GaAs, interstitial Ni (Ni_i), charge state 0; r2SCAN; Bader partial charge q on one arsenic atom lying 4.6 Å from the defect center: -0.65 e; Ga Bader charge (mean of 3 atoms, 4.7 Å from defect centre): 0.68 e